{"formula": "lead bismuth zirconium oxide PbBi2ZrO6", "sg": "#146", "case": "neutral Pb(Bi) (site 2 of 2), 30-atom cell", "xc": "r2SCAN", "total spin moment per cell [μ_B]": 1, "maximum local spin moment [μ_B]": 0.189}
{"formula": "NaLiTa2O6", "sg": "R3", "case": "Ti substituting for Ta (site 2 of 2), 1 in 8", "xc": "r2SCAN", "remark": "doubtful", "total spin moment per cell [μ_B]": 1}
{"formula": "Al2NP", "sg": "#156", "case": "neutral Al(i), 36-atom cell", "xc": "mBJ", "remark": "doubtful: the moment doesn't fit the electron count, so bands are partly filled on this k-mesh", "total spin moment per cell [μ_B]": 0.626, "maximum local spin moment [μ_B]": 0.018}
{"formula": "MgSO4", "sg": "Pnma", "case": "N substituting for O (site 2 of 3), 6.25% N", "xc": "LDA", "total spin moment per cell [μ_B]": 1, "maximum local spin moment [μ_B]": 0.625}
{"formula": "Ga6P5As", "sg": "#156", "case": "neutral Ga(P) (site 3 of 5), 36-atom cell", "xc": "PBE", "remark": "doubtful: the moment doesn't fit the electron count, so bands are partly filled on this k-mesh", "total spin moment per cell [μ_B]": 0.875, "maximum local spin moment [μ_B]": 0.304}
{"formula": "KNbO3", "sg": "Pm", "case": "Hf substituting for Nb, under +2.25% of biaxial strain in the (001) plane, 1 in 6", "xc": "HSE06", "remark": "doubtful", "total spin moment per cell [μ_B]": 0.496, "maximum local spin moment [μ_B]": 0.062}
{"formula": "2H-SnS2", "case": "Sb(Sn), 1 in 9", "xc": "PBEsol", "remark": "doubtful", "total spin moment per cell [μ_B]": 0.139, "maximum local spin moment [μ_B]": 0.018}
{"formula": "ordered In0.25Al0.75N", "sg": "#156", "case": "neutral V(N) (site 3 of 4), 32-atom cell", "xc": "PBE", "remark": "doubtful", "total spin moment per cell [μ_B]": 0.499, "maximum local spin moment [μ_B]": 0.018}